First-principles data

Calculations on HgAgKS2 (No. 12) (-1.5% (010) biaxial strain) with SevenNet-l3i5 (machine-learned potential) yield a strain energy of 1.452 meV per atom and a mean in-plane stress (negative in compression) of -0.552 GPa.

Calculations on fluorosilane (SiH3F) (No. 14) (strained +2.25% in shear between [001] and [010]) with r²SCAN+D4 yield a strain energy of 0.058 meV per atom and a tangential stress of 0.052 GPa.

With GGA-PBEsol, we obtain for InSc3N4 (No. 221) ((001) plane strained biaxially by +2%, remaining dimensions unchanged) a strain energy of 12.71 meV per atom and a mean in-plane stress (negative in compression) of 8.605 GPa.

With MACE-MPA-0 (machine-learned potential), we obtain for MoPdNi2Ge2 (P4mm) (+5.4% shear strain between [110] and [001]) a strain energy of 7.920 meV per atom and a tangential stress of 3.446 GPa.

Calculations on Hf2SnS4Se2 (P3m1) (+1.5% biaxial strain in the (0001) plane, other dimensions held) with r²SCAN+rVV10 yield a strain energy of 5.262 meV per atom and a mean in-plane stress (negative in compression) of 2.409 GPa.

With GGA-PBEsol, we obtain for Ga6NP5 (No. 156) (+1% (0001) biaxial strain) a strain energy of 1.934 meV per atom and a mean in-plane stress (negative in compression) of 1.939 GPa.

With r²SCAN, we obtain for scheelite-type BaMoO4 (I41/a) (-3% biaxial strain in the (001) plane) a strain energy of 11.34 meV per atom and a mean in-plane stress (negative in compression) of -3.631 GPa.

Calculations on montroydite (mercury(II) oxide) (No. 62) ([100] axis strained uniaxially by -0.75%) with r²SCAN+rVV10 yield a strain energy of 0.278 meV per atom and a longitudinal stress in uniaxial tension (+) or compression (−) of -0.675 GPa.

With BEEF-vdW, we obtain for Cu2Ga2Sr3O5Se2 (No. 139) (uniaxial ε_[100] = +1%, ε_⊥ = 0) a strain energy of 0.517 meV per atom and a longitudinal stress in uniaxial tension (+) or compression (−) of 1.232 GPa.

With PET-MAD-S 1.6 (machine-learned potential), we obtain for Sr5Ag (P4/mmm) (-2% biaxial strain in the (100) plane) a strain energy of 4.009 meV per atom and a mean in-plane stress (negative in compression) of -0.722 GPa.

Calculations on α-As2Te3 (C2/m) (+1.5% shear strain between [001] and [010]) with PET-OMat-S+D3(BJ) (machine-learned potential) yield a strain energy of 0.761 meV per atom and a tangential stress of 0.588 GPa.

With PET-OMat-S (machine-learned potential), we obtain for Sn4S6SeTe (No. 160) (strained +1.8% in shear between [11-20] and [0001]) a strain energy of 0.541 meV per atom and a tangential stress of 0.370 GPa.

Calculations on Hg2Cd2MgTe5 (No. 44) (+3% (001) biaxial strain) with r²SCAN yield a strain energy of 6.987 meV per atom and a mean in-plane stress (negative in compression) of 1.060 GPa.

With r²SCAN+D3(BJ), we obtain for Li2TeCl6 (P-31m) (+4.5% uniaxial strain along [1-100]) a strain energy of 5.283 meV per atom and a longitudinal stress in uniaxial tension (+) or compression (−) of 1.648 GPa.

Calculations on Mo2W3 (No. 69) ([001] axis strained uniaxially by +1.5%) with r²SCAN (remark: doubtful) yield a strain energy of 3.953 meV per atom.

Calculations on Mg2SnCdSe4 (C2/m) (+1.5% biaxial strain in the (010) plane) with r²SCAN yield a strain energy of 3.530 meV per atom and a mean in-plane stress (negative in compression) of 1.689 GPa.

With MACE-MPA-0 (machine-learned potential), we obtain for gamma-nickel ([111] axis strained uniaxially by -0.75%) a strain energy of 0.653 meV per atom and a longitudinal stress in uniaxial tension (+) or compression (−) of -2.565 GPa.

With CHGNet 0.3.0 (machine-learned potential), we obtain for delafossite ScCuO2 (R-3m) (+1.5% biaxial strain in the (0001) plane) a strain energy of 3.308 meV per atom and a mean in-plane stress (negative in compression) of 2.660 GPa.

With rigid-ion Morse (force field), we obtain for rutile GeO2 (P42/mnm) (+1% uniaxial strain along [100]) a strain energy of 0.970 meV per atom and a longitudinal stress in uniaxial tension (+) or compression (−) of 3.300 GPa.

Calculations on calcium hydride (CaH2) (No. 225) (-0.5% (001) biaxial strain) with GGA-PBEsol yield a strain energy of 0.285 meV per atom and a mean in-plane stress (negative in compression) of -0.532 GPa.

Calculations on TiHf3C2S2 (No. 164) (+2.4% (0001) biaxial strain) with r²SCAN (remark: doubtful) yield a strain energy of 18.34 meV per atom.

With r²SCAN, we obtain for MgCd3Se3Te (Pmm2) (-1% biaxial strain in the (001) plane) a strain energy of 2.034 meV per atom and a mean in-plane stress (negative in compression) of -1.213 GPa.

With MACE-MPA-0 (machine-learned potential), we obtain for Ga4NiCo2Y (No. 166) ([0001] axis strained uniaxially by -0.5%) a strain energy of 0.159 meV per atom and a longitudinal stress in uniaxial tension (+) or compression (−) of -0.664 GPa.

With PET-OMAD-S (machine-learned potential), we obtain for monoclinic barium bismuthate (No. 12) (strained +1.8% in shear between [010] and [100]) a strain energy of 0.576 meV per atom and a tangential stress of 0.628 GPa.